Computed values

When the recoil ejection of S from the surface of reconstructed clean m-HfO₂(001) surface, subsequently with S substituted for O at 11.4 nm⁻² (kick along the outward normal to the S atom, which has 6 S-Hf bonds to the surface and lies 1.84 Å below the highest atom, 1.06 nm² cell at 0 K, one trajectory after a recoil of 10.09 eV) is calculated with r²SCAN molecular dynamics, the kinetic energy of the S along the normal (at 72.79 fs) is 0.92 eV, the kinetic energy of the S along the normal (at 96.79 fs) is 0.47 eV, the kinetic energy of the S along the normal (at 129.79 fs) is 0.28 eV and the kinetic energy of the S along the normal (at 171.79 fs) is 0.20 eV.